Computed values

At the r²SCAN+rVV10 level, MoO2Cl2 adsorbed on a full inhibitor layer of butylamine (bound by BuNH2 → C4H10N* + ½ H2; 5.9 per nm²), less one molecule per cell, on clean Mo(110) (surface cell area 1.54 nm²) (remark: not checked against measurements; it binds more strongly between the inhibitors; the adsorbed precursor is ionized, so this holds only at about one per cell) shows a molecular adsorption energy (negative if bound) of -0.98 eV.
According to r²SCAN+rVV10, acetylacetone (enol) adsorbed on methylated amorphous SiO2 (a model of SiOCH), with 2.8 Si-CH3 and 1.4 OH per nm² (1.45 nm² cell) (remark: not checked against measurements; one patch of a glass that a learned potential made; the slab may have a lower form) has a molecular adsorption energy (negative if bound) of -0.84 eV.
According to ωB97M-V//r²SCAN+rVV10, MoO2Cl2 adsorbed on a full inhibitor layer of 1,3-diisopropylimidazol-2-ylidene (bound by IiPr → IiPr*; 0.9 per nm²) on amorphous Al2O3 with 7.2 OH per 100 Å² of surface (surface cell area 1.11 nm²) (remark: not checked against measurements; one patch of a glass that a learned potential made; the slab has a lower form) has a molecular adsorption energy (negative if bound) of -1.73 eV.
According to rev-vdW-DF2//r²SCAN+rVV10, methylsilane adsorbed on Si(100)-(2×1), with one H on each dimer atom (1.18 nm² cell) (remark: not checked against measurements) has a molecular adsorption energy (negative if bound) of -0.25 eV.
According to RPBE//r²SCAN+rVV10, tricarbonyl(1,3-cyclohexadiene)ruthenium adsorbed on clean Pt(111) (surface cell area 1.07 nm²) (remark: not checked against measurements; its electronic state is in doubt; the adsorbed molecule has a nearly broken bond) has a molecular adsorption energy (negative if bound) of -0.09 eV.
At the r²SCAN+rVV10 level, (cyclopentadienyl)tris(dimethylamido)hafnium adsorbed on a full inhibitor layer of benzotriazole (bound by benzotriazole + NH2* → C6H4N3* + NH3; 3.4 per nm²) on a-Si3N4 slab terminated by NH2 (4.3 nm⁻²) and NH (4.3 nm⁻²) (surface cell area 1.16 nm²) (remark: not checked against measurements; one patch of a glass that a learned potential made; the slab has a lower form) shows a molecular adsorption energy (negative if bound) of -0.75 eV.
At the rev-vdW-DF2//r²SCAN+rVV10 level, bis(ethylbenzene)molybdenum adsorbed on a full inhibitor layer of acetic acid (bound by AcOH → C2H3O2* + ½ H2; 7.4 per nm²) on clean W(110) (surface cell area 1.48 nm²) (remark: not checked against measurements) shows a molecular adsorption energy (negative if bound) of -0.63 eV.
According to rev-vdW-DF2//r²SCAN+rVV10, p-toluidine adsorbed on clean Ru(0001) (surface cell area 1.01 nm²) (remark: this method missed its lab check on desorption) has a molecular adsorption energy (negative if bound) of -3.14 eV.
At the rev-vdW-DF2//r²SCAN+rVV10 level, thiophene adsorbed on amorphous HfO2 with 6.7 OH per 100 Å² of surface (surface cell area 1.19 nm²) (remark: not checked against measurements; one patch of a glass that a learned potential made) shows a molecular adsorption energy (negative if bound) of -0.63 eV.
According to ωB97M-V//r²SCAN+rVV10, tricarbonyl(trimethylenemethane)ruthenium adsorbed on a full inhibitor layer of aniline (bound by aniline + OH* → C6H6N* + H2O; 2.3 per nm²), less one molecule per cell, on hydroxylated monoclinic ZrO2(-111) facet bearing 4.5 bridging OH groups per square nanometer (surface cell area 1.33 nm²) (remark: not checked against measurements) has a molecular adsorption energy (negative if bound) of -1.07 eV.
At the optB88-vdW//r²SCAN+rVV10 level, HfCl4 adsorbed on a full inhibitor layer of butylamine (bound by BuNH2 → C4H10N* + ½ H2; 6.1 per nm²), less one molecule per cell, on clean Cu(111) (surface cell area 1.48 nm²) (remark: not checked against measurements; the adsorbed precursor has a lower state, perhaps behind a barrier) shows a molecular adsorption energy (negative if bound) of -0.66 eV.
At the rev-vdW-DF2//r²SCAN+rVV10 level, HfI4 adsorbed on bare C54-TiSi2(001) (1.57 nm² cell) (remark: not checked against measurements; the slab has a lower form) shows a molecular adsorption energy (negative if bound) of -4.61 eV.